First-principles data

Within DD-r2SCANH with spin-orbit coupling, RbCN in Pmmn is found to have an E_g^dir − E_g (DD-r2SCANH) of 0.27 eV.

TlLaCd3Se5 (thallium lanthanum cadmium selenide) in P3m1 was studied in DD-r2SCANH with spin-orbit coupling, where its E_g^dir − E_g (DD-r2SCANH) equals 0.05 eV.

Within DD-r2SCANH with spin-orbit coupling, RbZn(CO3)F in P-6 is found to have an E_g^dir − E_g (DD-r2SCANH) of 1.05 eV.

stetindite (cerium(IV) silicate) was studied in DD-r2SCANH with spin-orbit coupling, where its E_g^dir − E_g (DD-r2SCANH) equals 0.06 eV.

Cs2SiSbP in P-1 was studied in DD-r2SCANH with spin-orbit coupling, where its E_g^dir − E_g (DD-r2SCANH) equals 0.31 eV.

Within DD-r2SCANH with spin-orbit coupling, Li2Hg2GeTe5 in C2 is found to have an E_g^dir − E_g (DD-r2SCANH) of 0.00 eV.

Within DD-r2SCANH with spin-orbit coupling, Cs2AgRhF6 in Fm-3m is found to have an E_g^dir − E_g (DD-r2SCANH) of 0.13 eV.

CsBrF in I4/mmm was studied in DD-r2SCANH with spin-orbit coupling, where its E_g^dir − E_g (DD-r2SCANH) equals 0.00 eV.

Li2HfWO6 (lithium hafnium tungsten oxide) in R3 was studied in DD-r2SCANH with spin-orbit coupling, where its E_g^dir − E_g (DD-r2SCANH) equals 0.07 eV.

Within DD-r2SCANH with spin-orbit coupling, HgBrF in Pmmn is found to have an E_g^dir − E_g (DD-r2SCANH) of 0.18 eV.

Sn2(BO3)Cl in P321 was studied in DD-r2SCANH with spin-orbit coupling, where its E_g^dir − E_g (DD-r2SCANH) equals 0.14 eV.

Sr2GaN2I in R-3m was studied in DD-r2SCANH with spin-orbit coupling, where its E_g^dir − E_g (DD-r2SCANH) equals 0.38 eV.

Within DD-r2SCANH with spin-orbit coupling, CsSn2Cl5 (cesium tin chloride) in I4/mcm is found to have an E_g^dir − E_g (DD-r2SCANH) of 0.10 eV.

MoAs2Te2 in P3m1 was studied in DD-r2SCANH with spin-orbit coupling, where its E_g^dir − E_g (DD-r2SCANH) equals 0.00 eV.

defect chalcopyrite Hg2SnSe4 in I-4 was studied in DD-r2SCANH with spin-orbit coupling, where its E_g^dir − E_g (DD-r2SCANH) equals 0.00 eV.

Within DD-r2SCANH with spin-orbit coupling, AgZn2InTe4 (silver zinc indium telluride) in Pmn2_1 is found to have an E_g^dir − E_g (DD-r2SCANH) of 0.00 eV.

ZrOSe in P213 was studied in DD-r2SCANH with spin-orbit coupling, where its E_g^dir − E_g (DD-r2SCANH) equals 0.67 eV.

Within DD-r2SCANH, AlO(OH) in Pmn21 is found to have an E_g^dir − E_g (DD-r2SCANH) of 0.00 eV.

Within DD-r2SCANH with spin-orbit coupling, Cd2SbI in Pna2_1 is found to have an E_g^dir − E_g (DD-r2SCANH) of 0.00 eV.

Within DD-r2SCANH with spin-orbit coupling, RbNa2Nb3O9 (rubidium sodium niobium oxide) in Pmc2_1 is found to have an E_g^dir − E_g (DD-r2SCANH) of 0.16 eV.

Within DD-r2SCANH with spin-orbit coupling, Na3Sb2Br9 in C2 is found to have an E_g^dir − E_g (DD-r2SCANH) of 0.03 eV.

Within DD-r2SCANH with spin-orbit coupling, Al2UO6 in C2/m is found to have an E_g^dir − E_g (DD-r2SCANH) of 0.19 eV.

CaBiO2Br in P21/m was studied in DD-r2SCANH with spin-orbit coupling, where its E_g^dir − E_g (DD-r2SCANH) equals 0.08 eV.

palmierite-type strontium orthovanadate was studied in DD-r2SCANH with spin-orbit coupling, where its E_g^dir − E_g (DD-r2SCANH) equals 0.20 eV.